Computed values

According to DFT (PBEsol), a (001) thin film of titanium monosilicide (about 10 Å thick, with Al for the outermost Si) has a work function φ of 4.26 eV.
At the hybrid DFT (HSE06) level, a 2D sheet of S4Se2Zr3 shows a calculated maximum bandgap in the neighbourhood of the Fermi energy of 1.515 eV and a calculated ε(lowest unoccupied) − ε(highest occupied) of 1.515 eV.
According to DFT (PBEsol), the (110) surface plane of vacancy-ordered double perovskite cesium hexachlorostannate(IV) (14.6 Å film) has an ionization potential (IP) of 7.17 eV.
According to MACE-MPA-0 (machine-learned potential), the (001) surface plane of lutetium orthotantalate in P2/c (5.2 Å film) has an E_surf of 1.17 J m-2.